Simulation summary

ZrIrZn in Cmcm, (130) surface by PET-MAD, on structures that it relaxed and DFT didn't (remark: on (130), next to Ir and Zr) → ΔE‡(H2* dissociation, MLIP//MLIP) 0.13 eV, transition-state energy for H2 dissociation (MLIP energies and geometries) -0.17 eV